Computed values

At the r2SCAN+rVV10 level, Hf/Ti(0001) (single adatom, B step, triangular microfacet) (remark: this method missed its lab check on barriers; the adatom is metastable, as it's lower once it enters or rearranges the surface) shows a hopping barrier along the step's foot of 0.445 eV, a barrier for descending the step by a hop, from its upper edge of 1.460 eV and a barrier for descending the step by exchange, from its upper edge of 0.440 eV.